MACE-MPA-0 (machine-learned potential) gives AlNi2Mo (space group P4/mmm) a formation energy per atom of -0.32 eV/atom.
GGA-PBEsol predicts that Cd3BeTe4 (space group Amm2) has a formation energy per atom of -0.32 eV/atom.